Simulation summary

the lanthanum copper antimonide La3Cu3Sb4 in I-43d (at 6 GPa) was studied in HSEsol, where its optical absorption threshold at 10 per micron equals 1.357 eV, its R(589 nm) equals 54.80 %, its refractive index at 589 nm equals 4.638, its extinction coefficient at 589 nm equals 3.043, its refractive index at 193 nm equals 1.440 and its extinction coefficient at 193 nm equals 2.502.
Within LDA, the Ni-Zn compound Ni7Zn3 in C2/m (nonmagnetic calculation) is found to have a density of states N(E) averaged over approximately E_F ± 0.4 eV of 1.189 states/eV per atom.
Within SevenNet-l3i5 (machine-learned potential), the Hf-Mn-Zn compound Hf2Mn2Zn in Immm (remark: doubtful: it relaxed to a cell whose proportions differ from the given one's by over 8%) is found to have a polycrystalline shear modulus in the Voigt-Reuss-Hill approximation of 41.23 GPa, a Young's modulus E in the Hill approximation of 114.4 GPa, a Voigt-Reuss-Hill Poisson ratio ν_VRH of 0.388, a longitudinal sound speed in the polycrystalline material of 4.489 km s⁻¹, a polycrystalline transverse sound velocity of 1.922 km s⁻¹ and a Debye temperature Θ_D from the average sound velocity of 257.5 K.
Within SevenNet-l3i5 (machine-learned potential), Sr4Sb2Se in I4/mmm is found to have a volume per atom of 38.8 Å^3/atom.